Compound; Symmetry; Method; Result
antimony orthophosphate; Pnma; r2SCAN+rVV10; "Sb 5s electron count per atom (filled states) 1.7; antimony 5s band centre (filled states only, valence band top at zero) -5.89 eV; Sb 5p electron count per atom (filled states) 1.4; antimony 5p band centre (filled states only, valence band top at zero) -4.39 eV; P 3p electron count per atom (filled states) 1.1; phosphorus 3p band centre (filled states only, valence band top at zero) -5.83 eV"
YZnGe; P63/mmc; r2SCAN; "Ge 4p electron count per atom (filled states) 3.6; normalized first moment of the occupied Ge 4p projected density of states about EF -2.87 eV"